* full-Heusler Co2MnSi: r2SCAN+rVV10 spin moment of Co 1.09 μB, spin moment of Mn 3.06 μB [lab value: ordered moment 0.75 μB (Heusler, for Co), ordered moment 3.6 μB (L21, for Mn)]